Compound & Symmetry & lab value & Method & Remark & Formation enthalpy [eV per atom] \\
\hline
Hg4PbTe5 & I-4m2, tetragonal & - & GGA-PBEsol & - & -0.12 \\
LaPdAl & P-6m2 & - & SCAN+rVV10 & - & -0.82 \\
Bi2Ru & Pnnm, orthorhombic & - & PET-OMat-S (machine-learned potential) & - & 0.14 \\
Ta2W2Ru & I4/mmm & - & vdW-DF3-opt2 & - & -0.20 \\
Na3Sr3Sb2Bi & P-62m, hexagonal & - & SCAN+rVV10 & - & -0.92 \\
Nb2ReS4Se2 & P3m1 & - & r²SCAN+D3(BJ) & doubtful: it includes the strain energy of another functional's geometry & -0.92 \\
cinnabar (mercury sulfide) & - & formation enthalpy = -58.2 kJ/mol, or -0.302 eV/atom (298 K, red form) & vdW-DF-cx & - & -0.41 \\
CaZrTi2O7 & C2 & CaZrTi2O7 (zirconolite, C2/c): formation enthalpy = -3.4992 eV/atom (298.15 K, oxide melt solution calorimetry) & optB88-vdW & - & -3.53 \\
Cd3Zn2Se5 & Imm2 & - & SG4 & - & -0.56 \\
ordered LaAs0.8Sb0.2 & R-3m, rhombohedral & - & SevenNet-l3i5 (machine-learned potential) & - & -1.53 \\
SnPdS & Pca2_1, orthorhombic & - & PET-OMat-S (machine-learned potential) & - & -0.48 \\
Ga6InN5As2 & R3m, rhombohedral & - & r²SCAN & - & -0.33 \\